Simulation summary

[r²SCAN] La3Os4Ge16 [I4/mmm]: total magnetic moment per atom = 0.00 μB per atom
[HSE] tetragonal Li₂BaGeO₄ [I4̄2m]: total magnetic moment per atom = 0.00 μB per atom
[r2SCAN+rVV10] alpha-CdSO4 [Pmn21]: total magnetic moment per atom = 0.00 μB per atom
[optB88-vdW] rhombohedral Pb₂In₂Te₃ [R3̄m]: total magnetic moment per atom = 0.00 μB per atom